## vacancy-mediated diffusion of substitutional Nb paired with a vacancy on the Al sublattice along the Σ3 (112)[11̄0] symmetric tilt boundary of CsCl-type IrAl
GGA-PBEsol results
remark: not checked against measurements
segregation energy relative to the same defect in bulk IrAl (negative = favourable): -0.51 eV

## diffusion of the interstitial C along the coincidence interface of IrAl(110) with O-terminated α-quartz SiO2(0001), matched at 10:6 surface cells, rotated by 0°, SiO2 strained by 1.4% and -0.6%
RPBE results
remark: the same calculation in r2SCAN missed its lab check; an idealized interface
segregation energy relative to the same defect in bulk IrAl (negative = favourable): -4.34 eV